bulk BP (F-43m) in which Cd substitutes for 3.12% of the B (N_Cd = 1.3×10²¹ cm⁻³), periodic charge-neutral doping, pristine r2SCAN lattice constants, SOC not included; HSE06 on r²SCAN geometries (remark: not checked against measurements; its carriers are neither clearly free nor bound); shift of the conduction band edge on doping (aligned at the host's cores): 0.068 eV; spectral weight kept by the conduction band edge: 93 %; share of the conduction band edge on Cd: 2.2 %
GeTe [R3m], polar rhombohedral structure, in uniaxial strain normal to (11-20), lateral lattice held; r2SCAN meta-GGA (remark: past the first instability in r2SCAN); volume change (at 6% tensile strain): 6.0 %; volume change (at 9% tensile strain): 9.0 %; volume change (at 12% tensile strain): 12.0 %; volume change (at 15% tensile strain): 15.0 %; volume change (at 18% tensile strain): 18.0 %; volume change (at 21% tensile strain): 21.0 %
sapphire (aluminum(III) oxide), vacancy–Ge defect pair (VO–GeAl), net magnetization 1 μB (q = 0), 0 μB (q = -1); HSE06 hybrid DFT (remark: such energies were too low in their lab check); vertical emission energy if radiative (electron capture at charge 0): 0.84 eV; vertical photoionization energy (electron release from charge -1): 3.39 eV; vertical emission energy if radiative (hole capture at charge -1): 4.73 eV; vertical photoionization energy (hole release from charge 0): 7.27 eV
gas-phase protolysis Rh(EtCp)(chd) + PH3 → Rh(PH2)(chd) + EtCpH, EtCpH: 1-ethylcyclopentadiene, chd: 1,3-cyclohexadiene; ωB97X-D3(BJ); activation entropy at 298 K and 1 bar (from separated reactants, singlet path): -156.9 J/(mol K); zero-point contribution to the activation enthalpy (from separated reactants, singlet path): -3.0 kJ/mol
indium monophosphide, P–O defect pair (PIn–OP), charge +3, C3v symmetry, local vibrational mode: the 3rd highest of 5 found about its light atoms; r2SCAN meta-GGA (remark: may lie within the host's longitudinal optical band); isotope shift of the harmonic wavenumber (¹⁸O in place of ¹⁶O at the defect's O): -1.9 cm-1
Mn_Mo + H adatom pair in a suspended 2H-MoSe₂ monolayer; HSE06 hybrid DFT (remark: the same atoms are lower as another defect; a hybrid suits the metal reservoir poorly; not checked against measurements); formation energy when neutral (from α-Mn, H2 gas and bcc Mo): 2.56 eV
amorphous In-Ga mixed oxide with a molar In-to-Ga ratio of 1:1, 16 non-hydroxyl O atoms (those within 4 Å of the defect) at two interstitial H from a split H2 (charge 0; as one H on metal and a hydroxyl; the metals nearest to either H are In at 1.8 Å, Ga at 2.3 Å, In at 2.7 Å, In at 2.7 Å and In at 2.8 Å); r2SCAN meta-GGA (remark: not checked against measurements; a learned potential made the glass); mean initial-state O 1s binding-energy shift (relative to the same atoms without the defect): -0.04 eV
a-In–Ga–Zn–O with cation ratio In:Ga:Zn = 5:1:3, O atom (bonded to 1 In, 1 Ga and 1 Zn at 1.84 to 2.11 Å), defect-free, melt-quenched sample 5; HSE06 on r²SCAN geometries (remark: such values missed their lab check; a learned potential made the glass); quadrupole coupling C_Q of ¹⁷O: 5.65 MHz
Zn2SnO4 [P4122], interstitial Mo; DD-RSH-CAM (remark: a lower state may be missing; the guest may have taken a host atom's site; less sure for a partly filled d or f shell; a charge may not be stable; the host's gap may be too wide; this method missed its lab check); transition level above valence band (+5/+4): 1.74 eV; transition level below conduction band (+5/+4): 3.04 eV
amorphous HfAl₂O₅ network, reaction Hf-O + NH3 → Hf-NH2 + H-O of one molecule with one Hf-O bond, at one 3.89 Å bond chosen for a low-lying TS, where the attacked Hf has 6 O neighbors and the leaving O has 1 Al and 2 Hf, at 64°, 67° and 134° to the bond; PBE0-D3(BJ) on r²SCAN+rVV10 geometries (remark: a learned potential made the glass; the attacked bond doesn't fully break); theoretical gap of the cell at Γ (in the product): 6.40 eV
hydroxylated monoclinic ZrO2(-111), with 4.5 bridging OH per nm², C atom (bonded to 3 H and S) of intact adsorbed MeSO3H, coverage 0.75 per nm²; r²SCAN on r²SCAN+rVV10 geometries (remark: at best metastable, as a reacted form is lower; a bond of the surface opens); Bader charge of C (ground state): -0.18 e; Bader charge of C (with the core hole, counting its charge): -1.20 e; adsorbate's gain of Bader electrons with the core hole (which overstates the charge transfer): 0.12
the aqueous conversion of [Ti(C6H4O2)(H2O)4]⁺ (octahedral, doublet, ligand bound by 2 phenolic O) to [Ti(C6H5O2)(OH)(H2O)4]⁺ (octahedral, doublet, ligand bound by 1 phenolic O, protonated at phenolic O), balanced by liquid water; ligand, in any protonation state: catecholate; ωB97M-V/SMD//B3LYP-D4 with no outer waters (remark: not checked against measurements); standard Gibbs energy change at 25 °C: 11.4 kJ/mol
alpha-quartz silicon(IV) oxide, Li–Sn defect pair (Liᵢ–Sn_Si), lowest-energy configuration for each charge state; r2SCAN meta-GGA (remark: not checked against measurements); relaxation volume (charge 0): 33.0 Å³
Ca-doped rocksalt AlN with 6.25% cation substitution and charge-compensating vacancies on 2.08% of the nitrogen sites, fully relaxed Al₄₅Ca₃N₄₇ supercell, one special quasi-random structure; DFT-LDA (remark: the same calculation in HSE06 missed its lab check); theoretical band gap (counting any defect levels): 1.23 eV
Ag(111) surface carrying 10.4 adsorbed oxygen atoms per nm², with no termination before adsorption, 0.86 nm^2 surface supercell; r²SCAN+rVV10 (remark: a rebuilt layer, which a real surface needn't reach; this method missed its lab check on level shifts); work function: 5.11 eV; change in work function from the unmodified surface: 0.61 eV
2H-MoS₂ (space group P63/mmc) with O replacing 1% of the S atoms (3.7×10²⁰ cm⁻³), bulk layered structure, periodically repeated neutral impurities, r2SCAN+rVV10 lattice of the pure host, spin-orbit coupling not included; TASK on r²SCAN+rVV10 geometries (remark: not checked against measurements); energy of the conduction valley at K relative to the valley between Γ and K (undoped host): -0.071 eV; change on doping in the energy of the conduction valley at K relative to the valley between Γ and K: -0.034 eV
amorphous Ga-Zn mixed oxide with a molar Ga-to-Zn ratio of 1:1, O atom (bonded to 2 Ga and 2 Zn; to 2 Ga and 1 Zn without the defect; 2.56 Å from the defect) at interstitial H (charge -1; as H on metal; nearest metals Ga at 1.5 Å, Zn at 2.8 Å, Zn at 2.9 Å, Ga at 3.1 Å and Ga at 3.2 Å); r2SCAN meta-GGA (remark: not checked against measurements; a learned potential made the glass; usually not the lowest form at this charge; without the cell's charged background, about 0.2 eV higher per unit of positive charge; with the core hole its sign may differ); initial-state O 1s binding-energy shift (relative to its element's mean in the defect-free film): -0.23 eV; initial-state O 1s binding-energy shift (relative to the same atom without the defect): -0.41 eV
SiH₃N(CH₃)₂(a) → N(CH₃)₂(a) + SiH₃(a) on Si-terminated CoSi₂(111) with 1.8 adsorbed PF₃ per nm², cell cross-section 1.12 nm^2; harmonic transition-state theory on r²SCAN+rVV10//rev-vdW-DF2 (remark: the same calculation in rev-vdW-DF2 missed its lab check on clean surfaces' barriers; a lower path may have been missed; may be too fast, as any rise to the separated fragments isn't counted); log10 of the forward rate constant in s⁻¹ (200 °C): 8.7; log10 of the forward rate constant in s⁻¹ (300 °C): 9.3; log10 of the forward rate constant in s⁻¹ (400 °C): 9.7
Al–I bond scission in AlI* to give Al* and I* on Al-terminated Ni₂Al₃(101̄1); RPBE//rev-vdW-DF2 (remark: this method puts whole depositions too far uphill); reaction energy (each species adsorbed separately): -0.24 eV
the reaction Al(C2H5)2* + CuI* → Al(C2H5)2I* + Cu* on Al/Cu-terminated η2-CuAl(001) (axes b < c < a); rev-vdW-DF2 (remark: this method missed its lab check); activation barrier from the separately adsorbed reactants: 0.76 eV
CH₃CCH₂(ads) → CH₃CCH(ads) + H(ads) on NiSi(010) (Ni/Si termination, b < a < c); harmonic transition-state theory on RPBE//rev-vdW-DF2; log10 of the forward rate constant in s⁻¹ (200 °C): 7.4; log10 of the forward rate constant in s⁻¹ (300 °C): 8.4; log10 of the forward rate constant in s⁻¹ (400 °C): 9.1; log10 of the backward rate constant in s⁻¹ (300 °C, per site at unit coverages): 5.8
a single Mg adatom at an A step (with a square microfacet) of Ti(0001); transition-state theory on RPBE with PBEsol's prefactor (remark: the same calculation in r2SCAN+rVV10 missed its lab check on barriers); rate per path of descending the step by a hop (25 °C): 3.8 s⁻¹; rate per path of descending the step by a hop (100 °C): 960 s⁻¹; rate per path of descending the step by a hop (250 °C): 530000 s⁻¹; rate per path of descending the step by a hop (400 °C): 1.7e+07 s⁻¹
gallium(III) antimonide, Clᵢ migration, path: the lowest for long-range travel, charge -1; DFT (PBEsol) (remark: not checked against measurements); migration barrier: 0.90 eV
the reaction CH3CH2OH* → CH2CH2OH* + H* on Mo(110) precovered with 2.3 (Cp) per nm², 1.75 nm² cell; RPBE//rev-vdW-DF2 (remark: the clean surface's cell may differ in width); energy of the transition state less that on the clean surface, both relative to the gas: 0.61 eV
amorphous In-Ga-Zn oxide (In:Ga:Zn = 1:1:4), Zn atom (bonded to 4 O at 1.91 to 2.00 Å), defect-free, quenched sample 5; HSE06 on r²SCAN geometries (remark: such values missed their lab check; a learned potential made the glass); quadrupole coupling C_Q of ⁶⁷Zn: 21.1 MHz
perovskite superlattice with BaTiO₃ and BaZrO₃ layered parallel to the (110) plane, 3 and 1 cation planes in turn, stress-free, space group Pmm2; r²SCAN+rVV10 (remark: not checked against measurements); mean bond length of Ba: 2.863 Å; shortest bond of Ba: 2.776 Å; effective coordination number of Ba: 11.8; largest displacement of Ba from its ideal site: 0.12 Å; mean bond length of Ti: 1.947 Å; shortest bond of Ti: 1.814 Å
hydroxylated bixbyite In₂O₃(111) surface with 3.4 bridging OH groups per nm², surface In atom (bonded to 5 O; 1.5 Å below the adsorbate-free surface's top heavy atom) beside the adsorbed product of the step O-Sn(NMe2)3* + H2O → O-Sn(NMe2)2(OH)* + HNMe2 (earlier: Sn(NMe2)4 binds at O-H and loses NMe2 as HNMe2), adsorbed at an areal density of 0.56/nm²; r²SCAN+rVV10 (remark: the product may have lower forms); shortest bond length In-O: 2.09 Å; longest bond length In-O: 2.28 Å
InN (P63mc) at a doping level of 2.0×10²¹ cm⁻³ (6.25% substitution of In by C), neutral dopants in periodic images, cell of undoped host at r2SCAN, Cs, no SOC; TASK on r²SCAN geometries (remark: not checked against measurements; the host is distorted throughout the cell); Fermi level above the conduction band edge (undoped host with as many electrons in rigid bands): 2.061 eV; density of states at the Fermi level (undoped host with as many electrons in rigid bands): 2.7e+21 per eV per cm³
bare Ir(111), band of the bend of IrH bonded to 9 Ir (the higher in wavenumber of 2 such; one mode per cell) at the reacting site after the step Pt(MeCp)Me3 → C9H15Pt* + H* (Pt(MeCp)Me3 dissociates at a C-H bond of the ring's methyl), 1.0 nm² cell; DFT (PBEsol) (remark: not checked against measurements; the product may have lower forms); infrared intensity (per cell, field normal to the surface): 0.0 km/mol
Al4Sb3As [P-43m], Zn on Al's site, an ordered alloy; r²SCAN+rVV10; distance from the Zn atom to its nearest neighbour, As (charge 0): 2.45 Å; displacement of the Zn atom from the lattice site (charge 0): 0.10 Å
NH₂/NH-terminated amorphous Si₃N₄ (4.3 NH₂/nm², 4.3 NH/nm²), band of the symmetric N-H stretch of NH2 bonded to Si (the higher in wavenumber of 2 such; one mode per cell) at the reacting site after the step N-H* + SiMe3(NMe2) → N-SiMe3* + HNMe2, supercell cross-section 1.2 nm²; r²SCAN+rVV10 (remark: one small patch, and a learned potential made the glass; the product may have lower forms); mean length of the stretching bonds: 1.012 Å; Cartesian force constant between the bond's two atoms (along the bond): 41.7 eV/Å²
rhombohedral BaTiO3 [R3m], Ni on Ba's site; HSE06 hybrid DFT (remark: this method missed its lab check on levels); emission width at 300 K (electron capture at charge +1): 0.81 eV